| formula | system | method | remark | activation energy from the adsorbed state [eV] | E$_{TS}$ relative to separated reactants [eV] | E$_b$,rev referenced to the adsorbed products [eV] | overall energy barrier including desorption (largest rise from any state to a later one) [eV] |
|---|---|---|---|---|---|---|---|
| Ge(100)-(2×1), with one H on each dimer atom | reaction Ge-H* + ZrCl4 → Ge-ZrCl3* + HCl (ligand exchange on a hydrogen-ended surface), 1.28 nm² cell | rev-vdW-DF2//r²SCAN+rVV10 | not checked against measurements | 1.33 | 0.85 | 0.20 | 1.51 |